Simulation summary

r2SCAN on HSE06 geometries predicts that Cd on Ga's site next to S on N's site in wurtzite GaN (P63mc) (charge +1, spin 1/2, about C1 symmetry, nucleus: N with 3 Ga at 1.94 to 1.95 Å and 1 Cd at 2.21 Å, with the most spin) has a quadrupole coupling eQVzz/h of ¹⁴N of 1.45 MHz and a net spin on the atom (in its Voronoi cell) of 0.279 electrons.
r2SCAN on HSE06 geometries gives an antimony-for-nitrogen substitution (Sb$_{N}$) in AlN (charge -1, spin 1/2, about Cs symmetry, nucleus: N with 4 Al at 1.86 to 1.93 Å, 1.93 Å from the atom with the most spin) a quadrupole coupling eQVzz/h of ¹⁴N of -0.73 MHz and a net spin on the atom (in its Voronoi cell) of 0.038 electrons.